DFT results

[DFT-r2SCAN] BAs (F-43m) at a substitutional Ge doping level of 5.7×10²⁰ cm⁻³ (As-site dopant fraction x = 1.56%), neutral dopants in a periodic supercell, undoped r2SCAN lattice parameters, without SOC (remark: the same calculation in HSE06 missed its lab check): optical hole mass with E_F shifted rigidly in the undoped host bands to give the same hole count = 0.327 m₀, unscreened plasma energy of the undoped host in the rigid-band approximation at the same hole concentration = 1.55 eV
[LAK on r2SCAN geometries] GaP (F-43m) with Mg on 3.12% of the Ga sites (7.7×10²⁰ cm⁻³), periodic array of neutral dopants, at the undoped r2SCAN lattice, no spin-orbit coupling (remark: the same calculation in HSE06 missed its lab check): optical hole mass with E_F shifted rigidly in the undoped host bands to give the same hole count = 0.486 m₀, unscreened plasma energy of the undoped host in the rigid-band approximation at the same hole concentration = 1.48 eV
[TASK on r2SCAN geometries] cerium-doped Ga2O3 in the α (R-3c) phase (Ce on 6.25% of Ga sites, 2.6×10²¹ Ce atoms per cm³), neutral dopants in a periodic supercell, undoped r2SCAN lattice parameters, without SOC (remark: the same calculation in HSE06 missed its lab check; dopant states pin the Fermi level, so the carrier count is an estimate): electron optical mass (pristine host, rigid-band model, same carrier concentration) = 0.313 m₀, bare plasma energy for the same number of electrons in the rigid bands of the undoped host = 0.676 eV
[LAK on r2SCAN geometries] GaP (F-43m) with Si on 6.25% of the Ga sites (1.5×10²¹ cm⁻³), periodic array of neutral dopants, at the undoped r2SCAN lattice, no spin-orbit coupling (remark: the same calculation in HSE06 missed its lab check): electron optical mass (pristine host, rigid-band model, same carrier concentration) = 0.431 m₀, bare plasma energy for the same number of electrons in the rigid bands of the undoped host = 2.22 eV
[r2SCAN on r2SCAN+rVV10 geometries] 2H-phase WSe2 (P63/mmc) with 2.08% P-for-Se substitution (dopant concentration 6.7×10²⁰ cm⁻³), bulk layered material, ordered neutral dopants, lattice constants fixed at pristine r2SCAN+rVV10 values, SOC neglected (remark: the same calculation in HSE06 missed its lab check; the sampled k-points may miss some valleys): optical effective mass of the undoped host with the same number of holes in a jellium background = 0.860 m₀, bare plasma energy of the undoped host with the same number of holes in jellium = 1.04 eV
[r2SCAN on r2SCAN+rVV10 geometries] 2H-phase MoSe2 (P63/mmc) with 1% Cl-for-Se substitution (dopant concentration 3.2×10²⁰ cm⁻³), bulk, supercell with neutral dopants, fixed undoped r2SCAN+rVV10 lattice, Wyckoff site symmetry 3m, spin-orbit coupling omitted (remark: the same calculation in HSE06 missed its lab check; another form is close in energy, and other methods may prefer it; the sampled k-points may miss some valleys): optical effective mass of the undoped host with the same number of electrons added in a jellium background = 0.636 m₀, unscreened Drude plasma energy with the dopants replaced by jellium at the same free-electron density = 0.837 eV
[LAK on r2SCAN geometries] GaP (F-43m) at a substitutional Zn doping level of 3.9×10²⁰ cm⁻³ (Ga-site dopant fraction x = 1.56%), neutral dopants in a periodic supercell, undoped r2SCAN lattice parameters, without SOC (remark: the same calculation in HSE06 missed its lab check): optical hole mass with E_F shifted rigidly in the undoped host bands to give the same hole count = 0.473 m₀, unscreened plasma energy of the undoped host in the rigid-band approximation at the same hole concentration = 1.06 eV
[HSE06 on r2SCAN geometries] SiGe (F-43m) with a substitutional beryllium concentration of 1.5×10²¹ cm⁻³ (6.25% of the silicon sublattice), ordered alloy, periodic dopants in charge state q = 0, undoped lattice parameters from r2SCAN, w/o SOC (remark: this method missed its lab check): optical hole mass with E_F shifted rigidly in the undoped host bands to give the same hole count = 0.388 m₀, unscreened plasma energy of the undoped host in the rigid-band approximation at the same hole concentration = 3.23 eV